Simulation summary

With transition-state theory on r²SCAN+rVV10 (no better than guessing on published processes), we obtain for the initial uptake of Mo(C6H6)2 with no inhibitor on clean Ru(0001) surface versus an a-SiO₂ surface with 4.1 OH groups per nm² (precursor at 10 Pa) (remark: this method missed its lab check on sticking probabilities; first steps on ideal surfaces, not a film's selectivity; one patch of a glass that a learned potential made; the limits are for a further step that takes 1 s or no time; the slab has a lower form; this approach missed its lab check on selectivity; uptake on Ru(0001) may be too high; uptake on SiO2 may be too low) a lower bound on log10 of the ratio of uptake rates, Ru(0001) to SiO₂, at 150 °C of 4.4, a lower bound on log10 of the ratio of uptake rates, Ru(0001) to SiO₂, at 250 °C of 4.4, a lower bound on log10 of the ratio of uptake rates, Ru(0001) to SiO₂, at 350 °C of 4.4, an upper limit of the log10 uptake-rate ratio Ru(0001)/SiO₂ at 150 °C of 7.3, an upper limit of the log10 uptake-rate ratio Ru(0001)/SiO₂ at 250 °C of 9.4 and an upper limit of the log10 uptake-rate ratio Ru(0001)/SiO₂ at 350 °C of 10.7.